YMgAl4 in F-43m, on the lattice of CaMgAl4 by GGA-PBEsol -> bulk modulus 66 GPa
Pt2LaSrP2 in #164 by GGA-PBEsol -> bulk modulus 107 GPa
Al3Cd4MgBa2 in #115 by MACE-MPA-0 (machine-learned potential) -> bulk modulus 33 GPa
VTaB4 in #51 by r²SCAN -> bulk modulus 303 GPa
Sn8InTlZn6Ba4 in #121 by PET-OMat-S (machine-learned potential) -> bulk modulus 40 GPa
GeMgSe2 in #36 by PET-OMat-S (machine-learned potential) -> bulk modulus 29 GPa
Co7Fe in #69 by MEAM (force field) -> bulk modulus 204 GPa
Cu3Nb2Ti2 in #156 by PET-MAD-S 1.6 (machine-learned potential) -> bulk modulus 148 GPa
Al2MnGe in #63 by PET-OMat-S (machine-learned potential) -> bulk modulus 119 GPa
In3AlNP3 in P3m1 by GGA-PBEsol -> bulk modulus 80 GPa
Al3Pt2Nb in #123 by GGA-PBEsol -> bulk modulus 183 GPa
TeSe in #194 by PET-OMAD-S (machine-learned potential) -> bulk modulus 63 GPa